Computed values

the aqueous cleavage of the Si-Si bond of Si(SiH3)(OH)2-SiH3 (a cluster model of silicon) by water (helped by ethylenediamine), 3 further explicit waters, etchant at 1 mol/L, associative path | PBE0-D3(BJ)/SMD//B3LYP-D4 (remark: this method missed its lab check) | Gibbs free energy of association of the separated reactants into the reactant complex at 25 °C: -7.8 kJ mol⁻¹ | Gibbs free energy of the first transition state (Si-O bond formation and 2 H transfers) relative to the separated reactants at 25 °C: 50.3 kJ mol⁻¹ | relative free energy ΔG of the adduct IM1 at 25 °C (separated reactants taken as zero): 25.5 kJ mol⁻¹ | Gibbs free energy ΔG at 25 °C of the second transition state, in which the Si–Si bond breaks, referenced to infinitely separated reactants: 29.9 kJ mol⁻¹ | free energy of intermediate 2, with the bond cleaved and a new group on the centre, relative to the isolated reactants at 25 °C: -2.5 kJ mol⁻¹ | relative Gibbs energy of the third transition state (hydrogen transfer, 25 °C, separated reactants = 0): -3.8 kJ mol⁻¹
the aqueous cleavage of the Si-F bond of Si(OH)3-F by water (helped by NH3), 3 further explicit waters, etchant at 1 mol/L, associative path | ωB97M-V/C-PCM//B3LYP-D4 (remark: this method missed its lab check) | Gibbs free energy of association of the separated reactants into the reactant complex at 25 °C: 16.9 kJ mol⁻¹ | activation free energy from the separated reactants to the first transition state (Si–O bond formation) at 25 °C: 42.5 kJ mol⁻¹ | relative free energy ΔG of the adduct IM1 at 25 °C (separated reactants taken as zero): 28.0 kJ mol⁻¹ | Gibbs free energy change from the isolated reactants to the second transition state (hydrogen transfer) at 25 °C: 34.9 kJ mol⁻¹ | ΔG of the second intermediate vs. separated reactants (adduct, 25 °C): 11.6 kJ mol⁻¹ | G_rel of the 3rd TS (Si-F bond-breaking step, T = 25 °C, zero at isolated reactants): 35.9 kJ mol⁻¹
the aqueous cleavage of the Si-N bond of Si(NH2)3-N(SiH3)2 (a cluster model of silicon nitride) by HCl, 3 further explicit waters, etchant at 1 mol/L, its parts already together, direct path with no adduct | ωB97M-V/C-PCM//B3LYP-D4 (remark: this method missed its lab check) | Gibbs free energy of association of the separated reactants into the reactant complex at 25 °C: -31.3 kJ mol⁻¹ | transition-state free energy relative to infinitely separated reactants at 25 °C (Si–Cl bond forms as Si–N bond breaks): 62.3 kJ mol⁻¹ | ΔG of the product complex vs. separated reactants (25 °C): -39.2 kJ mol⁻¹
the aqueous cleavage of the Sn-N bond of Sn(OH)3-NHSn(OH)3 (a cluster model of the oxidised surface of a nitride of Sn) by water, 3 further explicit waters, in pure water, hydrolysis | LC-ωPBE-D3(BJ)/SMD//B3LYP-D4 (remark: this method missed its lab check; includes the metal's uptake of water; the metal may hold too few waters; forms with a further bridge, which can be much lower, were left out) | Gibbs free energy of association of the separated reactants into the reactant complex at 25 °C: -86.1 kJ mol⁻¹ | ΔG(separated reactants → TS) at 25 °C for Sn–N rupture: -32.9 kJ mol⁻¹ | ΔG of the product complex vs. separated reactants (25 °C): -89.2 kJ mol⁻¹